{"formula": "missing oxygen atom in a low-density amorphous InGaZnO₄ network of 5.53 g/cm³", "case": "S3 (168-atom structural model)", "xc": "r2SCAN meta-GGA", "remark": "a learned potential made the glass; not checked against measurements; the RPA puts such levels lower in energy", "thermodynamic (+2/0) level measured downwards from the conduction band minimum, with the site optimized separately for each charge state [eV]": -0.36}